Computed values

PBE+D3(BJ) run on Al6As2PSb3 (Cm) finished: atomic volume = 25.4 A^3/atom
PBEsol run on MoW2 (Fmmm) finished: atomic volume = 15.6 A^3/atom